Simulation summary

When Cs$_2$FBr (space group #166) is calculated with DFT-PBE (remark: without LO-TO splitting), the highest optical phonon frequency at Γ is 140 cm-1.
When PbAl2HfO6 (space group Imm2) (-3% biaxial strain in the (010) plane, other dimensions held) is calculated with DFT-PBE (remark: doubtful), the ΔE vs. the undeformed cell is 27.82 meV per atom.